Simulation summary

When the reaction Ge-Se + HF → Ge-F + H-Se of one molecule with one Ge-Se bond in non-crystalline GeSe (at one 2.37 Å bond picked as typical, with the attacked Ge bonded to 2 Se and 2 Ge, and the leaving Se to 2 Ge at an angle of 107° to the bond) is calculated with r2SCAN+rVV10 (remark: not checked against measurements; a learned potential made the glass; other bonds change too), the insertion energy of the intact molecule from the gas phase to a site beside the bond in the empty glass is 0.27 eV.

We ran PBEsol ΔSCF on r2SCAN+rVV10 geometries on a Cl atom (bonded to Si, and to Ir of the surface) of intact adsorbed SiH3Cl on Ir(111) with a quarter monolayer of O adsorbed at fcc hollows in a (2×2) pattern (coverage 0.98 per nm²) (remark: its lab check passed, but had no case like this; at best metastable, as a reacted form is lower) and found that its Cl 2p3/2 core-level binding energy relative to E_F (calibrated against one experimental peak) is 199.61 eV.

We ran LAK on r2SCAN geometries on an O atom (bonded to 2 In and 1 Zn; 2.76 Å from the defect) at interstitial H (charge +1; as a hydroxyl; nearest metals Zn at 2.4 Å, Zn at 2.5 Å, Zn at 2.6 Å, In at 2.7 Å and Zn at 3.0 Å) in amorphous In-Zn oxide (In:Zn = 1:2) (remark: such values missed their lab check; a learned potential made the glass) and found that its ¹⁷O quadrupole coupling constant (C_Q) is 3.90 MHz.

We ran RPBE//rev-vdW-DF2 on SiCl2CH3* → SiClCH3* + Cl* on the Si/Ti-terminated C54-TiSi2(131) surface (lattice parameters a < b < c) and found that its E_a from the adsorbed reactant is 0.07 eV.

We ran DFT (r2SCAN) on a Si dangling bond (backed by three Si, a centre of the Pb family) near the interface of SiO2/Si(001) (0.9 Å into the Si from interface 1, total charge 0, reaction: Si• + H2 → Si-H + H) (remark: one path at one site in one model; the released atom ends up bonded, not free; the products have a lower arrangement; the same calculation in HSE06 missed its lab check) and found that its relative energy of the final state (zero: separated neutral dangling bond and H2 gas molecule) is 0.27 eV.

We ran rev-vdW-DF2 on the reaction HfCpN* → Hf(Cp)* + N* on Hf/N-terminated HfN(100) (remark: this method missed its lab check) and found that its E_a from the adsorbed reactant is 2.74 eV.

When an ordered monolayer of the thiol C4H10S (R-SH → RS* + ½ H2, R = butyl) on bare Pd(111) substrate is calculated with rev-vdW-DF2 (remark: not checked against measurements; r2SCAN+rVV10's magnetism here may be an artefact; a small difference, which magnifies errors), the differential reaction energy per molecule from 3.81 to 4.36 molecules/nm² (negative = favorable) is -1.3 eV and the differential reaction energy per molecule from 4.36 to 5.09 molecules/nm² (negative = favorable) is -1.2 eV.

We ran rev-vdW-DF2 on SiH3 adsorbed at 1.8 C6H6 nm⁻² precoverage on the Si-terminated tetragonal MoSi2(112) surface (1.65 nm² cell) (remark: this method missed its lab check on clean surfaces; an adsorbed state may be short-lived; the clean surface's cell may differ in width) and found that its adsorption energy relative to that on the clean surface (positive = destabilized) is 0.19 eV.

We ran HSE06 on r2SCAN geometries on an O atom (bonded to 3 Ga at 1.84 to 2.01 Å) in a-InGaO (In:Ga = 1:1) (defect-free, quenched sample 5) (remark: such values missed their lab check; a learned potential made the glass) and found that its ¹⁷O quadrupole coupling constant (C_Q) is 5.38 MHz.

We ran DFT (r2SCAN) on beryllium diffusion via vacancies in Ta2N (ditantalum nitride) [P-31m] (on Ta's site, paired with a vacancy of Ta) (remark: this method missed its lab check) and found that its activation energy of diffusion at a fixed vacancy concentration is 2.83 eV.

We ran hybrid DFT (HSE06) on missing O atom with S added, near the boundary of amorphous La2O3 on amorphous SiO2 (0.5 Å into the amorphous La2O3 from interface 1) (remark: one site in one model; a nearby site is lower; a lower state of another sort isn't counted; a lower structure may be missing; includes a wider rearrangement of the stack; not checked against measurements) and found that its binding energy of S relative to a free S atom (positive if bound), charge state +2 before and after binding is 5.17 eV and its detachment energy of sulfur as a free atom when the Fermi level lies at the valence band edge of amorphous La2O3 is 5.17 eV.

When the etch step (*N)2(*NH)Si(NH2) + HF(g) + HF(g) → (*N)(*NH)SiF(NH2) + *NH + HF(g) (HF breaking the Si-N back bond (to *N), with a second HF as the proton's relay) on β-phase Si3N4(0001) with mixed surface termination, 6.0 NH2 plus 6.0 NH per nm² (1.50 nm² cell) is calculated with ωB97M-V//r2SCAN+rVV10 (remark: r2SCAN+rVV10 missed its lab check on barriers; a higher saddle may lie on the way; the saddle covers only a later part of the step), the intrinsic activation energy (relative to the adsorbed reactant) is 1.79 eV and the TS energy relative to separated reactants is 0.39 eV.